First-principles data

* Ta₂Cu₃Li₃Te₈ [R3m]: r²SCAN atomic volume 30.1 Å³/atom
* Cu(CO)(HF)(BF₄) [P2₁/m]: r2SCAN+U+rVV10 ΔH_f -1.98 eV per atom